ordered MoSe₁.₅Te₀.₅ in Imm2, orthorhombic / MACE-MPA-0+D3(BJ) (machine-learned potential) (remark: without LO-TO splitting) / ω_max(Γ) 331 cm⁻¹